Computed values

## CdZnSeTe in P3m1, +2.25% biaxial strain in the (11-20) plane
DFT-PBE results
hole mass (harmonic mean over directions): 0.153 m_e
energy relative to the unstrained cell: 6.933 meV/atom
mean in-plane stress, positive in tension: 1.730 GPa

## GeBi<sub>3</sub>SbTe<sub>7</sub> in P3m1
DFT-r2SCAN results
hole mass (harmonic mean over directions): 0.149 m_e

## InAlPAs in Pmm2
DFT-PBEsol results
hole mass (harmonic mean over directions): 0.181 m_e

## ordered Ga<sub>0.5</sub>Al<sub>0.5</sub>P in Cm, +2.4% axial strain along [010] at fixed cross-section
DFT-PBEsol results
hole mass (harmonic mean over directions): 0.338 m_e
energy relative to the unstrained cell: 5.462 meV/atom
uniaxial stress, positive in tension: 3.530 GPa

## Al<sub>2</sub>PCl in P3m1
DFT-PBEsol results
hole mass (harmonic mean over directions): 1.466 m_e

## Sr<sub>2</sub>AlNbO<sub>6</sub> (strontium aluminum niobate) in I4/m
AM05 results
remark: doubtful
hole mass (harmonic mean over directions): 1.189 m_e

## Ti<sub>3</sub>Si<sub>3</sub>N<sub>8</sub> in Pm
WC results
hole mass (harmonic mean over directions): 1.283 m_e

## TiPtS<sub>4</sub> in P2/m
PBE+D3(BJ) results
remark: doubtful: the gap is so narrow that the bands may be inverted
hole mass (harmonic mean over directions): 0.410 m_e

## ordered ZrBr<sub>2.5</sub>Cl<sub>1.5</sub> in P1, (010) biaxial strain, ε = -2.4%
GLLB-SC results
remark: doubtful
hole mass (harmonic mean over directions): 1.585 m_e

## GeSiO4 in P321, at 9 GPa
vdW-DF-cx results
hole mass (harmonic mean over directions): 1.750 m_e

## Cd<sub>3</sub>HgZn<sub>2</sub>S<sub>6</sub> in P3m1
DFT (LDA) results
hole mass (harmonic mean over directions): 0.269 m_e

## CdZnPt<sub>2</sub>F<sub>12</sub> in P-1, (001) biaxial strain, ε = -3%
PBE+rVV10L results
remark: doubtful
hole mass (harmonic mean over directions): 3.314 m_e

## LaLuAl<sub>2</sub>O<sub>6</sub> in P-3m1
DFT (LDA) results
hole mass (harmonic mean over directions): 1.696 m_e

## Li<sub>8</sub>HfO<sub>6</sub> in R-3, (0001) biaxial strain, ε = +2.4%
DFT-PBEsol results
hole mass (harmonic mean over directions): 1.236 m_e
energy relative to the unstrained cell: 5.674 meV/atom
mean in-plane stress, positive in tension: 4.629 GPa

## K2TeCl6 in P21/c
DFT (LDA) results
hole mass (harmonic mean over directions): 1.905 m_e

## ScNbO<sub>4</sub> (scandium niobate) in Cmmm, strained +1.2% in shear between [100] and [001]
AM05 results
hole mass (harmonic mean over directions): 2.178 m_e
energy relative to the unstrained cell: 0.635 meV/atom
shear stress: 1.421 GPa

## BaCaHf2O6 in P4/mmm
DFT-r2SCAN results
remark: doubtful
hole mass (harmonic mean over directions): 1.232 m_e

## Hf<sub>2</sub>ZrTiO<sub>8</sub> in I-4, (100) biaxial strain, ε = -2.4%
DFT-PBEsol results
hole mass (harmonic mean over directions): 1.585 m_e
mean in-plane stress, positive in tension: -10.64 GPa

## ordered ScCl<sub>1.5</sub>Br<sub>1.5</sub> in R3
r2SCAN+D3(BJ) results
remark: doubtful
hole mass (harmonic mean over directions): 1.173 m_e

## InTe (indium monotelluride), sheet, strained +2% along both in-plane axes
DFT (LDA) results
hole mass (harmonic mean over directions): 2.523 m_e
energy relative to the unstrained cell: 5.930 meV/atom
mean in-plane stress, positive in tension: 1.159 N/m

## ordered W<sub>0.25</sub>Mo<sub>0.75</sub>S<sub>2</sub> in Pmm2, (010) biaxial strain, ε = +2%
PBE+D3(BJ) results
hole mass (harmonic mean over directions): 0.627 m_e
energy relative to the unstrained cell: 11.93 meV/atom
mean in-plane stress, positive in tension: 5.446 GPa

## Ba<sub>2</sub>TiPbO<sub>6</sub> in Amm2, uniaxial strain ∥ [100]: -4.5%
DFT-PBEsol results
remark: doubtful
hole mass (harmonic mean over directions): 1.241 m_e

## ordered Sn<sub>0.5</sub>Ge<sub>0.5</sub>Te, sheet
GLLB-SC results
hole mass (harmonic mean over directions): 0.092 m_e

## TiCl<sub>4</sub> (titanium(IV) chloride) in P2/c
optB88-vdW results
remark: doubtful
hole mass (harmonic mean over directions): 1.911 m_e